DFT results

At the DFT (r2SCAN) level, RhFeSb₆ [C2/m, monoclinic] shows an electrons per atom (filled shells, Sb 5p) of 3.3 and a band centre from the Fermi level (filled shells, Sb 5p) of -3.00 eV.